[HSE06 ΔSCF on r2SCAN+rVV10 geometries] OH-terminated amorphous InGaZnO4 (6.9 OH nm⁻²), surface Ga atom (bonded to H and 3 O; 1.0 Å below the adsorbate-free surface's top heavy atom) beside reacted B2H6 (split into B2H5 (on O) and H (on Ga)), at a coverage of 0.86/nm² (remark: its lab check passed, but had no case like this; one small patch, and a learned potential made the glass; the surface is metastable, as it has a lower form; other products may be lower): core-level Ga 2p3/2 binding-energy shift (relative to the substrate's own line) = 0.22 eV
[r2SCAN ΔSCF on r2SCAN+rVV10 geometries] clean (10-10) surface of GaN, surface Ga atom (bonded to 3 N, and to N of the adsorbate; 0.1 Å below the adsorbate-free surface's top heavy atom) beside intact adsorbed aniline, at a coverage of 1.01/nm² (remark: its lab check passed, but had no case like this): core-level Ga 2p3/2 binding-energy shift (relative to the substrate's own line) = 0.33 eV, initial-state part of the Ga 2p3/2 shift (relative to the substrate's own line) = 0.23 eV, final-state (screening) part of the Ga 2p3/2 shift (relative to the substrate's own line) = 0.10 eV
[HSE06 ΔSCF on r2SCAN+rVV10 geometries] clean (110) surface of GaAs, surface Ga atom (bonded to 3 As, and to O of the adsorbate; 0.5 Å below the adsorbate-free surface's top heavy atom) beside intact adsorbed MeOH, at a coverage of 0.74/nm² (remark: its lab check passed, but had no case like this): core-level Ga 2p3/2 binding-energy shift (relative to the substrate's own line) = 0.20 eV